Simulation summary

With DFT (r2SCAN), we obtain for tetragonal VCo$_{3}$Ga$_{2}$ (P4/mmm, no. 123) a N(E) within ~0.2 eV of E$_{F}$ of 0.643 states/eV per atom.
With DFT (PBEsol), we obtain for monoclinic Sc$_{3}$Co$_{2}$Si$_{4}$(010) (C2/m, no. 12) (3.9 Å slab) a N(E) within ~0.2 eV of E$_{F}$ of 0.861 states/eV per atom.
With BEEF-vdW, we obtain for tetragonal Rh$_{8}$Cu (I4/mmm, no. 139) a N(E) within ~0.2 eV of E$_{F}$ of 1.742 states/eV per atom.
With optB88-vdW, we obtain for the (010) surface of Sc6BiSe3 (P21/m) (7.7 Å film) a N(E) within ~0.2 eV of E$_{F}$ of 1.167 states/eV per atom.
With DFT (r2SCAN), we obtain for trigonal MgLaNi$_{2}$P$_{2}$(11$\bar{2}$0) (P$\bar{3}$m1, no. 164) (7.9 Å slab) a N(E) within ~0.2 eV of E$_{F}$ of 0.571 states/eV per atom.
With DFT (r2SCAN), we obtain for the (10-10) surface of Sc2HfZn6 (P6/mmm) (12.9 Å film) a N(E) within ~0.2 eV of E$_{F}$ of 0.822 states/eV per atom.
Calculations on orthorhombic HfMoGe(100) (Pnma, no. 62) (10.4 Å slab) with r²SCAN+SOC yield a N(E) within ~0.2 eV of E$_{F}$ of 0.555 states/eV per atom.
With SG4, we obtain for monoclinic Pt$_{2}$AuZn$_{6}$(010) (C2/m, no. 12) (7.6 Å slab) a N(E) within ~0.2 eV of E$_{F}$ of 0.317 states/eV per atom.
Calculations on rhombohedral Po(0001) (R$\bar{3}$m, no. 166) (12.6 Å slab) with DFT (r2SCAN) (remark: doubtful) yield a N(E) within ~0.2 eV of E$_{F}$ of 0.999 states/eV per atom.
Calculations on the (110) surface of Hf4NbC2N3 (I4mm) (6.8 Å film) with DFT (PBEsol) yield a N(E) within ~0.2 eV of E$_{F}$ of 0.278 states/eV per atom.
With DFT (PBEsol), we obtain for monoclinic Sr$_{3}$Mg$_{2}$Al$_{4}$(010) (C2/m, no. 12) (7.2 Å slab) a N(E) within ~0.2 eV of E$_{F}$ of 0.667 states/eV per atom.
Calculations on a (110)-oriented film of MgYAuAg (around 7 angstroms thick, outermost silver swapped out for copper) with DFT (PBEsol) yield a N(E) within ~0.2 eV of E$_{F}$ of 0.600 states/eV per atom.
With DFT (LDA), we obtain for a two-dimensional crystal of orthorhombic ScGeSe$_{3}$ (Cmc2$_{1}$, no. 36) (2-layer) a N(E) within ~0.2 eV of E$_{F}$ of 0.276 states/eV per atom.
With DFT (r2SCAN), we obtain for cubic Fe$_{2}$Rh$_{6}$B(111) (Fm$\bar{3}$m, no. 225) (17.9 Å slab) a N(E) within ~0.2 eV of E$_{F}$ of 0.715 states/eV per atom, a DOS spin polarization near E$_{F}$ of 9.54 % and a maximum site-projected spin moment of 3.571 Bohr magnetons.
With TM, we obtain for hexagonal Sc$_{3}$Zr (P$\bar{6}$m2, no. 187) a N(E) within ~0.2 eV of E$_{F}$ of 1.902 states/eV per atom and a ⟨v$_{F}$⟩ of 1.973 10⁵ m/s.
With hybrid DFT (HSE06), we obtain for rhombohedral CaRuGa$_{2}$(11$\bar{2}$0) (R$\bar{3}$m, no. 166) (6.3 Å slab) a N(E) within ~0.2 eV of E$_{F}$ of 0.617 states/eV per atom.
Calculations on orthorhombic Sc$_{2}$Ru$_{3}$Al (Cmmm, no. 65) with PBEsol+SOC yield a N(E) within ~0.2 eV of E$_{F}$ of 0.879 states/eV per atom.
With r²SCAN+SOC, we obtain for tetragonal ZrTiAg(100) (I4mm, no. 107) (9.3 Å slab) a N(E) within ~0.2 eV of E$_{F}$ of 1.058 states/eV per atom.
Calculations on orthorhombic Hf$_{5}$Zn(010) (Cmmm, no. 65) (6.5 Å slab) with DFT (r2SCAN) yield a N(E) within ~0.2 eV of E$_{F}$ of 1.829 states/eV per atom.
Calculations on hexagonal Ca$_{3}$PdIn$_{3}$Sn$_{2}$(10$\bar{1}$0) (P$\bar{6}$2m, no. 189) (19.6 Å slab) with HSE03 (remark: doubtful) yield a N(E) within ~0.2 eV of E$_{F}$ of 0.396 states/eV per atom.
With r²SCAN+SOC, we obtain for tetragonal BaMg$_{2}$AgZn(100) (I4mm, no. 107) (4.6 Å slab) (remark: doubtful) a N(E) within ~0.2 eV of E$_{F}$ of 0.574 states/eV per atom.
With vdW-DF2, we obtain for rhombohedral Ti$_{3}$NiS$_{6}$(11$\bar{2}$0) (R$\bar{3}$, no. 148) (8.6 Å slab) a N(E) within ~0.2 eV of E$_{F}$ of 0.424 states/eV per atom.
Calculations on tetragonal Nb$_{2}$Au(100) (P4/nmm, no. 129) (6.7 Å slab) with DFT (r2SCAN) yield a N(E) within ~0.2 eV of E$_{F}$ of 0.998 states/eV per atom.
Calculations on a (110)-oriented film of NiCu$_{4}$ (~8 Å slab cut parallel to {210} of the cubic parent structure, with Ir occupying the outermost Cu sites) with DFT (r2SCAN) yield a N(E) within ~0.2 eV of E$_{F}$ of 0.824 states/eV per atom, a DOS spin polarization near E$_{F}$ of -52.87 % and a maximum site-projected spin moment of 0.934 Bohr magnetons.
With DFT (PBEsol), we obtain for tetragonal V$_{3}$Al(110) (P4/mmm, no. 123) (6.5 Å slab) a N(E) within ~0.2 eV of E$_{F}$ of 1.171 states/eV per atom.
With OFR2, we obtain for the (110) surface of Cs3Te2Se2 (P-1) (13.1 Å film) a N(E) within ~0.2 eV of E$_{F}$ of 0.271 states/eV per atom.
Calculations on hexagonal UPt$_{3}$(0001) (5.0 Å slab) with DFT (PBEsol) yield a N(E) within ~0.2 eV of E$_{F}$ of 1.871 states/eV per atom, a DOS spin polarization near E$_{F}$ of 82.20 % and a maximum site-projected spin moment of 1.462 Bohr magnetons.
With mBEEF, we obtain for tetragonal GdCuGa$_{3}$(100) (I4mm, no. 107) (8.2 Å slab) a N(E) within ~0.2 eV of E$_{F}$ of 0.517 states/eV per atom, a DOS spin polarization near E$_{F}$ of -16.16 % and a maximum site-projected spin moment of 6.953 Bohr magnetons.
Calculations on the (110) surface of Mo3Cr (P4/mmm) (6.5 Å film) with HISS (remark: doubtful) yield a N(E) within ~0.2 eV of E$_{F}$ of 0.604 states/eV per atom.
With r²SCAN-L, we obtain for trigonal Ba$_{2}$Ca$_{7}$ (P$\bar{3}$1m, no. 162) a N(E) within ~0.2 eV of E$_{F}$ of 1.356 states/eV per atom.
Calculations on a (110)-oriented film of Ca$_{5}$Zn$_{4}$Ge (slab thickness of about 10 Å, surface indexed in the ordered cell) with rev-vdW-DF2 yield a N(E) within ~0.2 eV of E$_{F}$ of 0.763 states/eV per atom.
Calculations on cubic TiPtCuAl(110) (F$\bar{4}$3m, no. 216) (8.6 Å slab) with r²SCAN+SOC yield a N(E) within ~0.2 eV of E$_{F}$ of 0.510 states/eV per atom.